SrIn3 (space group P6_3/mmc, no. 194), r2SCAN structure by r²SCAN with spin–orbit coupling -> resistivity–mean free path product for transport along a, constant-λ approximation 17.7 ×10⁻¹⁶ Ω m², (ρ₀λ)_c, constant mean free path 10.6 ×10⁻¹⁶ Ω m², ratio λ/⟨σ⟩ of mean free path to direction-averaged conductivity (constant λ) 14.5 ×10⁻¹⁶ Ω m²
EtSH adsorbed on bare Ti(0001), coverage 0.84 per nm², intact by r²SCAN+rVV10 (remark: the slab's magnetism is unchecked; the slab's magnetism is probably much exaggerated; at best metastable, as a reacted form is lower in r2SCAN+rVV10) -> minimum S-Ti distance between adsorbate S and surface Ti 2.45 Å, maximum change in S–C bond length upon adsorption 0.039 Å, maximum change in S–H bond length upon adsorption 0.030 Å
a-InGaZnO (In:Ga:Zn = 1:3:2), Zn atom (neighbours O at 1.86 and 1.89 Å; nearest metal Ga at 2.79 Å; 1.39 Å from the defect) at an O vacancy holding one H (charge 0; as H on metal; the missing O was bonded to 2 Ga and 1 Zn; nearest metals Zn at 1.4 Å, Ga at 1.9 Å, Ga at 2.3 Å, Zn at 3.1 Å and Zn at 3.7 Å) by r2SCAN meta-GGA (remark: a learned potential made the glass; this form is never the stable one in HSE06) -> atomic s spin population ρ_s in the PAW sphere 0.040 electrons, spin-up minus spin-down p occupancy of the atom's PAW sphere 0.055 electrons, d contribution to the atomic spin moment inside the PAW sphere 0.019 electrons
single Cu atom on a freestanding 1L graphene sheet with no defects by r²SCAN+rVV10 (remark: this method missed its lab check) -> E_b at the lowest-energy site, relative to the free atom (positive = bound) 0.63 eV, saddle-point energy for permeation relative to the free atom 7.93 eV, energy at the most stable site relative to bulk Cu 3.51 eV, relative energy of the pass-through transition state (zero: Cu atom in its bulk) 12.07 eV
zinc-blende boron monophosphide (space group F-43m, no. 216), Si incorporated on the B sublattice, charge +1, no free-carrier scattering, 1e20 defects/cm³ by HSE06 (partly with r²SCAN force constants) + T-matrix and Boltzmann transport (remark: the same calculation in r2SCAN missed its lab check on dopants that give free carriers) -> k_L (T = 200 K) 533 W/(m K), k_L (T = 400 K) 224 W/(m K), k_L (T = 600 K) 150 W/(m K)
gaseous C2HF5, name: pentafluoroethane by ωB97M-V//ωB97X-D3(BJ) -> ΔE_relax (cation, neutral geometry → cation geometry) -1.39 eV
α-cristobalite SiO2(101) with 4.9 single silanols per nm², band of the O-H stretch of weakly hydrogen-bonded OH bonded to Si (the lower in wavenumber of 2 such; one mode per cell) at the reacting site before the step O-HfCl3* + NH3 → O-HfCl2(NH2)* + HCl (earlier: HfCl4 binds at O-H and loses Cl as HCl), 1.6 nm² cell by r²SCAN+rVV10 (remark: not checked against measurements) -> out-of-plane IR intensity per cell 110 km/mol
gas-phase reaction Co(OAc)2 → Co(OAc) + OAc by PBE0-D3(BJ) -> initial-state Co-O bond length for the ligand that is lost 2.007 Å, total Wiberg-Mayer bond index to the leaving ligand 0.58, QTAIM charge of the leaving ligand in the reactant -0.68 e, electronic bond dissociation energy without fragment relaxation 486 kJ/mol